{"compound": "a-InGaZnO4", "system": "In atom (bonded to 5 O; 3.49 Å from the defect) at an O vacancy holding two H (charge +2; as one H on metal and a hydroxyl; the missing O was bonded to 3 In; nearest metals In at 2.0 Å, In at 2.1 Å, In at 2.3 Å, Zn at 3.1 Å and In at 3.2 Å)", "method": "LAK on r²SCAN geometries", "remark": "such values missed their lab check, which had only other elements; a learned potential made the glass", "C_Q (e²qQ/h) of ¹¹⁵In [MHz]": -252}
{"compound": "amorphous indium gallium zinc oxide with an atomic ratio of In:Ga:Zn = 2:1:1", "system": "In atom (with a share of the trapped electrons; neighbours O at 2.23, 2.23, 2.23 and 2.25 Å; nearest metal Zn at 2.68 Å; 2.15 Å from the defect) at an O vacancy holding one H (charge -1; as H on metal; the missing O was bonded to 2 In and 2 Zn; nearest metals Zn at 1.5 Å, In at 2.1 Å, In at 2.2 Å, Zn at 2.4 Å and In at 3.4 Å)", "method": "r2SCAN", "remark": "such values missed their lab check, which had only other elements; a learned potential made the glass; it may ionize in a larger cell; metals trap two of the electrons, and in HSE06 such forms are almost never as stable as charge +1", "C_Q (e²qQ/h) of ¹¹⁵In [MHz]": 323, "electric field gradient asymmetry parameter": 0.70}
{"compound": "amorphous indium gallium zinc oxide with an atomic ratio of In:Ga:Zn = 4:1:1", "system": "In atom (bonded to 6 O; to 5 O without the defect; 2.76 Å from the defect) at interstitial H (charge -1; as a hydroxyl; nearest metals Ga at 2.4 Å, In at 2.6 Å, In at 2.7 Å, In at 2.8 Å and In at 3.2 Å)", "method": "LAK on r²SCAN geometries", "remark": "such values missed their lab check, which had only other elements; a learned potential made the glass; metals trap two of the electrons, and in HSE06 such forms are almost never as stable as charge +1; includes a lasting rearrangement of the glass", "C_Q (e²qQ/h) of ¹¹⁵In [MHz]": -290}
{"compound": "amorphous indium gallium zinc oxide with an atomic ratio of In:Ga:Zn = 3:1:2", "system": "In atom (bonded to 6 O; 2.43 Å from the defect) at interstitial H (charge -1; as a hydroxyl; nearest metals In at 2.3 Å, In at 2.4 Å, In at 2.4 Å, In at 2.8 Å and In at 2.9 Å)", "method": "LAK on r²SCAN geometries", "remark": "such values missed their lab check, which had only other elements; a learned potential made the glass; it may ionize in a larger cell; metals trap two of the electrons, and in HSE06 such forms are almost never as stable as charge +1", "C_Q (e²qQ/h) of ¹¹⁵In [MHz]": -220}
{"compound": "a-In2O3", "system": "In atom (bonded to 5 O; 3.12 Å from the defect) at interstitial H (charge -1; as H on metal; nearest metals In at 1.8 Å, In at 2.0 Å, In at 3.1 Å, In at 3.4 Å and In at 3.4 Å)", "method": "r2SCAN", "remark": "such values missed their lab check, which had only other elements; a learned potential made the glass; usually not the lowest form at this charge; includes a lasting rearrangement of the glass", "C_Q (e²qQ/h) of ¹¹⁵In [MHz]": 237, "electric field gradient asymmetry parameter": 0.82}
{"compound": "amorphous In-Zn-O with In:Zn = 1:2", "system": "In atom (bonded to 5 O; 3.99 Å from the defect) at an O vacancy holding two H (charge 0; as two H on metals; the missing O was bonded to 4 In; nearest metals In at 2.3 Å, In at 2.6 Å, In at 2.6 Å, In at 2.8 Å and Zn at 3.0 Å)", "method": "r2SCAN", "remark": "such values missed their lab check, which had only other elements; a learned potential made the glass", "C_Q (e²qQ/h) of ¹¹⁵In [MHz]": 227, "electric field gradient asymmetry parameter": 0.36}
{"compound": "amorphous indium gallium zinc oxide with an atomic ratio of In:Ga:Zn = 4:2:3", "system": "In atom (bonded to 5 O at 2.04 to 2.40 Å), defect-free, quenched sample 4", "method": "r²SCAN with semicore states", "remark": "such values missed their lab check, which had only other elements; a learned potential made the glass", "C_Q (e²qQ/h) of ¹¹⁵In [MHz]": 268}
{"compound": "amorphous indium gallium zinc oxide with an atomic ratio of In:Ga:Zn = 5:1:3", "system": "In atom (bonded to 6 O at 2.04 to 2.30 Å), defect-free, quenched sample 2", "method": "LAK on r²SCAN geometries", "remark": "such values missed their lab check, which had only other elements; a learned potential made the glass", "C_Q (e²qQ/h) of ¹¹⁵In [MHz]": -209}
{"compound": "amorphous In-Ga-O with In:Ga = 1:1", "system": "In atom (bonded to 5 O; to 6 O without the defect; 3.89 Å from the defect) at interstitial H (charge -1; as a hydroxyl; nearest metals Ga at 2.4 Å, In at 2.6 Å, In at 2.7 Å, Ga at 2.8 Å and Ga at 2.9 Å)", "method": "HSE06 on r²SCAN geometries", "remark": "such values missed their lab check, which had only other elements; a learned potential made the glass; the structure isn't a minimum in HSE06; metals trap two of the electrons, and in HSE06 such forms are almost never as stable as charge +1; includes a lasting rearrangement of the glass", "C_Q (e²qQ/h) of ¹¹⁵In [MHz]": -119}
{"compound": "amorphous indium gallium zinc oxide with an atomic ratio of In:Ga:Zn = 1:1:4", "system": "In atom (with a share of the trapped electrons; neighbours O at 2.05, 2.06 and 2.08 Å; nearest metal In at 2.66 Å; 2.49 Å from the defect) at interstitial H (charge -1; as a hydroxyl; nearest metals Zn at 2.2 Å, Zn at 2.3 Å, In at 2.5 Å, Zn at 2.7 Å and Zn at 2.9 Å)", "method": "HSE06 on r²SCAN geometries", "remark": "such values missed their lab check, which had only other elements; a learned potential made the glass; metals trap two of the electrons, and in HSE06 such forms are almost never as stable as charge +1; includes a lasting rearrangement of the glass", "C_Q (e²qQ/h) of ¹¹⁵In [MHz]": -210, "electric field gradient asymmetry parameter": 0.32}
{"compound": "amorphous indium gallium zinc oxide with an atomic ratio of In:Ga:Zn = 3:1:1", "system": "In atom (bonded to 6 O at 2.10 to 2.34 Å), defect-free, quenched sample 4", "method": "HSE06 on r²SCAN geometries", "remark": "such values missed their lab check, which had only other elements; a learned potential made the glass", "C_Q (e²qQ/h) of ¹¹⁵In [MHz]": -207}
{"compound": "amorphous indium gallium zinc oxide with an atomic ratio of In:Ga:Zn = 5:1:6", "system": "In atom (bonded to 6 O at 2.19 to 2.42 Å), defect-free, quenched sample 3", "method": "HSE06 on r²SCAN geometries", "remark": "such values missed their lab check, which had only other elements; a learned potential made the glass", "C_Q (e²qQ/h) of ¹¹⁵In [MHz]": 114}